DFT results

1. (100) Au3 Zr1 surface (space group Pmmn, No. 59), 12.0 Å film: mBEEF electronic density of states near the Fermi level (within about 0.2 eV) 0.578 states/eV per atom
2. NbWMo2Se8 (space group Imm2), neutral Se vacancy (site 2 of 4), 24-atom cell: r2SCAN+rVV10 mean radial shift ⟨Δr⟩ of the defect's first neighbours (negative if inward) -0.024 Å
3. Mg4La2PdAu (space group Amm2), neutral N interstitial, 32-atom cell, from the pure elements: DFT-PBEsol defect formation enthalpy ΔH_f -1.4 eV
4. La2Rh3Al (space group R-3m): DFT-r2SCAN length of lattice vector a 5.815 Å, cell length c 11.78 Å
5. Al1 Fe1 Ni1 Ti1 (space group F-43m, No. 216), neutral titanium vacancy defect, 32-atom cell, from the pure elements: DFT-PBEsol defect formation enthalpy ΔH_f 3.2 eV
6. RhNbO4, (001) film, about 13 Å thick (on the ordered crystal's own axes), with S for the outermost O: HISS+SOC EA 5.3 eV
7. (110) Ga1 Li1 Pt1 Zr1 surface (space group F-43m, No. 216), 11.1 Å film: DFT-r2SCAN electron work function 3.2 eV
8. La1 Mg1 Pd1 (space group P-62m, No. 189), neutral lanthanum-on-magnesium antisite defect, 27-atom cell: DFT-PBEsol electronic density of states near the Fermi level (within about 0.4 eV) 0.762 states/eV per atom
9. (110) Co2 Mn1 Ta1 surface (space group Fm-3m, No. 225), 8.3 Å film: HISS (remark: doubtful: it includes the strain energy of another functional's geometry) surface energy σ 2.5 J m⁻²
10. (100) Fe13 Si2 surface (space group C2/m, No. 12), 11.3 Å film: DFT-PBEsol surface energy σ 2.8 J m⁻²
11. Ag2In2GeO6 (space group C2/m), (110) surface, 9.4 Å film: HISS ionization potential (IP) 6.0 eV
12. Mo1 N1 Ta1 (space group P4/nmm, No. 129), calcium replacing tantalum, 1 in 8: DFT-HSE06 electronic density of states near the Fermi level (within about 0.4 eV) 0.184 states/eV per atom
13. B2 Co1 Ga1 O6 (space group R-3, No. 148), tin replacing gallium, 1 in 4: DFT-HSE06 (remark: doubtful) computed width of the largest electronic gap close to E_F 0.870 eV
14. As1 In6 N2 P3 (space group P3m1, No. 156), selenium replacing phosphorus (site 1 of 3), 1 in 9: DFT-r2SCAN substitution energy E_sub -0.6 eV
15. L12 TaCo3 (space group Pm-3m), Ru substituting for Ta, 1 in 8: N12 electronic density of states near the Fermi level (within about 0.4 eV) 1.137 states/eV per atom
16. (110) Au1 Pd1 Sc1 Zn1 surface (space group F-43m, No. 216), 9.0 Å film: DFT-HSE06 (remark: doubtful: it includes the strain energy of another functional's geometry) surface energy σ 1.1 J m⁻²
17. Ni1 Te1 (space group R3m, No. 160), two-dimensional crystal, 1 layer: rVV10 electronic density of states near the Fermi level (within about 0.2 eV) 0.960 states/eV per atom
18. alpha-Co2Si, gold replacing silicon, 1 in 8: SOGGA (remark: doubtful: it includes the strain energy of another functional's geometry) substitution energy E_sub 4.1 eV
19. Al3 Pt2 (space group P-3m1, No. 164), silicon replacing platinum, 1 in 18: DFT-r2SCAN (remark: doubtful) substitution energy E_sub 3.6 eV
20. Ga1 In3 Se2 Te2 (space group Pm, No. 6): PET-OMat-S+D3(BJ) (machine-learned potential) Voigt–Reuss–Hill shear modulus 14.45 GPa, E_Hill 36.29 GPa, Poisson's ratio ν_H in the Hill approximation 0.255
21. (110) fluorite-type RaF2 surface, 9.0 Å film: DFT-HSE06 computed minimum direct band gap 6.919 eV
22. SrCrF6 (space group R-3m), (11-20) surface, 3.6 Å film: DFT-r2SCAN magnetic moment per atom 0.2 μ_B/atom
23. Ca1 Co2 P1 Si1 (space group I4mm, No. 107), neutral cobalt-on-silicon antisite defect, 25-atom cell, from the pure elements: DFT-PBEsol defect formation enthalpy ΔH_f 2.2 eV
24. (11-20) As2 Mg2 Sr1 surface (space group P-3m1, No. 164), 17.6 Å film: vdW-DF-cx EA 2.6 eV